First-principles data

amorphous Ga-Zn oxide (Ga:Zn = 5:1), Ga atom (bonded to 4 O; to 5 O without the defect; 3.99 Å from the defect) at an O vacancy (charge +2; the missing O was bonded to 3 Ga; nearest metals Ga at 2.0 Å, Ga at 2.2 Å, Ga at 2.2 Å, Ga at 3.1 Å and Ga at 3.6 Å) by r²SCAN (remark: such values missed their lab check; a learned potential made the glass) => quadrupole coupling C_Q of ⁷¹Ga -26.5 MHz, field-gradient asymmetry η 0.58
a-InGaO (In:Ga = 1:5), Ga atom (with a share of the trapped electrons; neighbours O at 1.95, 2.04 and 2.15 Å; nearest metal Ga at 2.50 Å; 1.75 Å from the defect) at an O vacancy holding one H (charge -1; as H on metal; the missing O was bonded to 3 Ga; nearest metals Ga at 1.8 Å, Ga at 1.8 Å, Ga at 2.0 Å, Ga at 3.3 Å and Ga at 3.6 Å) by LAK on r2SCAN geometries (remark: such values missed their lab check; a learned potential made the glass; metals trap two of the electrons, and in HSE06 such forms are almost never as stable as charge +1) => quadrupole coupling C_Q of ⁷¹Ga -27.0 MHz, field-gradient asymmetry η 0.49